V substituting for Ti in TiMoGe4 (C2/m) (1 in 6) was studied in PBEsol, where its substitutional energy equals 0.55 eV.
Br substituting for Te in monoclinic HgCu$_{2}$SiSe$_{2}$Te$_{2}$ (C2) (sublattice concentration 1/8) was studied in r2SCAN+D4+SOC (remark: doubtful: it includes the strain energy of another functional's geometry), where its substitutional energy equals 0.27 eV.
Mn substituting for Pt in L12 Pt$_{3}$Ti (sublattice concentration 1/24) was studied in PBEsol, where its substitutional energy equals 0.61 eV.
Hg substituting for In in monoclinic InRbCs$_{2}$I$_{4}$ (P2/m) (sublattice concentration 1/4) was studied in HSE06, where its substitutional energy equals 1.32 eV.
Within r²SCAN, As substituting for Nb in beta-diniobium carbide (sublattice concentration 1/18) is found to have a substitutional energy of 3.47 eV.
S substituting for Te in Zr3Te (P4/mmm) (1 in 8) was studied in HSE06, where its substitutional energy equals 0.09 eV.
Cu substituting for Ni in monoclinic Ni$_{2}$Pt$_{3}$Fe$_{4}$Mn (C2/m) (sublattice concentration 1/6) was studied in r2SCAN+rVV10 (remark: doubtful: it includes the strain energy of another functional's geometry), where its substitutional energy equals 0.35 eV.
Cl substituting for O (next to 1 Ru) in 6H-perovskite Ru$_{2}$CaBa$_{3}$O$_{9}$ (sublattice concentration 1/18) was studied in WC (remark: not the ground state; doubtful: it includes the strain energy of another functional's geometry), where its substitutional energy equals 1.23 eV.
Within PBEsol, Re substituting for Mn in Ruddlesden–Popper Mn$_{2}$Ca$_{3}$O$_{7}$ (Cmc2$_{1}$) (sublattice concentration 1/8) (remark: not the ground state; doubtful) is found to have a substitutional energy of 0.58 eV.
Sb substituting for Ti in trigonal SnTiSe$_{4}$ (P$\bar{3}$m1) (sublattice concentration 1/6) was studied in r2SCAN+D3(BJ)+SOC, where its substitutional energy equals 3.20 eV.
Within r²SCAN, As substituting for N (6-fold site) in hexagonal Hf$_{3}$SrN$_{4}$ (P6$_{3}$/mmc) (sublattice concentration 1/24) (remark: doubtful: two programs disagree under PBEsol) is found to have a substitutional energy of 4.19 eV.
Within rMS-RPBEl, Co substituting for Ni in B20 NiSi (P213) (1 in 16) (remark: doubtful: it includes the strain energy of another functional's geometry) is found to have a substitutional energy of -0.46 eV.
Within r²SCAN, In substituting for Sn in monoclinic Sn$_{2}$Si$_{3}$C$_{2}$Ge$_{3}$ (C2) (sublattice concentration 1/6) is found to have a substitutional energy of 0.27 eV.
P substituting for S (site 1 of 2) in bowieite (rhodium(III) sulfide) (sublattice concentration 1/24) was studied in SevenNet-0+D3(BJ) (machine-learned potential), where its substitutional energy equals 0.06 eV.
Within PBEsol, Y substituting for Ba in rhombohedral RuLaBa$_{2}$O$_{6}$ (R$\bar{3}$) (sublattice concentration 1/6) (remark: not the ground state) is found to have a substitutional energy of -1.21 eV.
Within PBEsol, Pb substituting for Ge in monoclinic Sc$_{4}$GeS$_{2}$ (P2$_{1}$/m) (sublattice concentration 1/4) is found to have a substitutional energy of 0.93 eV.